Simulation summary

| Formula | Space group | Functional | Remark | Result | experiment |
|---|---|---|---|---|---|
| CaZn2As2 (10-11) (P-3m1)/FeAs2 (001) (Pnnm) heterojunction | - | r²SCAN+rVV10 with HSE06 band edges | - | valence band step from FeAs2 to CaZn2As2 0.251 eV; conduction band step from FeAs2 to CaZn2As2 0.141 eV | - |
| Ho2O3 (100) (Ia-3)/Cu2ZnSnS4 (100) (I-4) | - | r²SCAN+rVV10 | - | shortest nearest-neighbour distance across the interface 1.83 Å | - |
| NiSi (001) (Pnma) deposited on Ba3P4 (010) (Fdd2), lattice match 2 | - | r²SCAN+rVV10 with HSE06 band edges | this method failed a lab check: a barrier's change between two metals on one substrate | electron barrier height 0.407 eV; hole barrier height 0.663 eV | - |
| MgV2O6 (001) (C2/m)/SiO2 (10-10) (P3221) heterojunction, lattice match 3 | - | r²SCAN+rVV10 with HSE06 band edges | - | valence band step from SiO2 to MgV2O6 0.599 eV; conduction band step from SiO2 to MgV2O6 -3.28 eV | - |
| AlN (10-10) (P63mc)/Li2PdO2 (011) (Immm) | - | r²SCAN+rVV10 | - | work of interfacial separation 2.40 J m⁻²; shortest nearest-neighbour distance across the interface 1.90 Å; dipole-induced potential shift at the interface 2.82 eV | - |
| Fd-3m C(111) on I-42d AgGaS2(101) | - | r²SCAN+rVV10 | - | shortest nearest-neighbour distance across the interface 1.85 Å | - |
| Cu2SnTe3 (010) (Imm2) deposited on InGaZnO4 (11-20) (R3m) | - | r²SCAN+rVV10 with HSE06 band edges | this method failed a lab check: a barrier's change between two metals on one substrate | electron barrier height 0.374 eV; hole barrier height 2.61 eV | - |
| CoSi on AlGaSb2(110) | - | r²SCAN with HSE06 band edges | this method failed a lab check: a barrier's change between two contacts on one III–V crystal; this method failed a lab check: a barrier's change between two nitrides or other such compounds on Si or Ge | electron barrier height 0.347 eV; hole barrier height 0.501 eV | - |
| P63mc ZnO(11-20) on Fd-3m Si(100) | - | r²SCAN+rVV10 with HSE06 band edges | - | valence band step from Si to ZnO -2.11 eV; conduction band step from Si to ZnO -0.708 eV | the interface of ZnO with Si: valence band offset 3.37 eV (Si's edge is the higher, film, B-doped hydrogenated microcrystalline Si on Al-doped ZnO, corrected for band bending, hard X-ray photoelectron spectroscopy) |
| F-43m BP(100) on P63/mmc BaAgP(10-10) | - | r²SCAN+rVV10 with HSE06 band edges | - | valence band step from BaAgP to BP -0.657 eV; conduction band step from BaAgP to BP 0.558 eV | - |
| W2B (211) (I4/mcm)/W (110) (Im-3m), lattice match 2 | - | r²SCAN+rVV10 | - | work of interfacial separation 6.21 J m⁻²; shortest nearest-neighbour distance across the interface 2.16 Å; work function difference (W2B minus W) -0.0509 eV | - |
| SrSnO3 (010) (Pnma)/CrN (100) (Fm-3m) | - | r²SCAN+rVV10 | - | work of interfacial separation 3.04 J m⁻²; shortest nearest-neighbour distance across the interface 2.05 Å; dipole-induced potential shift at the interface -0.615 eV | - |
| CaTaB4 | Pbam, orthorhombic | r2SCAN | - | atomic volume 11.0 A^3/atom | - |
| CaTiO3 (010) (Pnma)/NaCl (100) (Fm-3m) | - | r²SCAN+rVV10 | - | work of interfacial separation 1.06 J m⁻²; shortest nearest-neighbour distance across the interface 2.41 Å; dipole-induced potential shift at the interface 0.188 eV | - |
| Cr3Al on top of a-Al2O3 | - | r2SCAN | a learned potential made the glass | vacuum work function of the electrode cleaved from the insulator 4.17 eV; unrelaxed work of separation 1.80 J m⁻² | - |
| Pd4Se (110) (P-421c)/Al2O3 (100) (C2/m) | - | r²SCAN+rVV10 | - | shortest nearest-neighbour distance across the interface 2.18 Å; dipole-induced potential shift at the interface 0.718 eV | - |